Simulation summary

| Formula | Symmetry | measured | Method | κph,a (300 K, r2SCAN BTE) [W/(m·K)] | b-axis κl at T = 300 K obtained by solving the BTE with the r²SCAN functional [W/(m·K)] | Lattice thermal conductivity along the c axis at 300 K (BTE, r2SCAN) [W/(m·K)] | Phonon mean free path at 50% cumulative lattice thermal conductivity at 300 K (BTE, r2SCAN) [nm] | Tr(κL)/3 of the isotopically pure material at 300 K (BTE, r2SCAN functional) [W/(m·K)] | Γ_4ph/Γ_total of heat-carrying phonons at 300 K (r2SCAN, BTE) [%] |
|---|---|---|---|---|---|---|---|---|---|
| Cs4NiPdSbP3 | Imm2 | - | r2SCAN | 0.34 | 0.30 | 0.22 | 9.2 | 0.29 | 19.1 |
| CsRbCdSiSe4 | I222, No. 23 | - | r2SCAN+rVV10 | 0.57 | 0.52 | 1.37 | 4.7 | 0.85 | 20.8 |
| BeGaBO4 | I-4 | - | r2SCAN | 47.42 | 47.42 | 46.01 | 219.8 | 48.49 | 2.1 |
| dimagnesium silicate (Mg2SiO4) | Fd-3m, No. 227 | Mg2SiO4 (Pnma): thermal conductivity = 0.034 W/(cm K) (ceramic, 298 K, sintered, bulk density 2.8 g/cm3); Mg2SiO4 (forsterite, Pnma): thermal conductivity = 5.06 W/(m K) | r2SCAN | 33.37 | 33.37 | 33.37 | 60.7 | 34.49 | 3.4 |
| CdSb2 | Pna21, No. 33 | - | r2SCAN+rVV10 | 2.79 | 2.91 | 3.19 | 137.2 | 2.98 | 15.2 |
| OsAsS | P21, No. 4 | - | r2SCAN+rVV10 | 34.26 | 35.95 | 37.68 | 187.9 | 36.92 | 1.4 |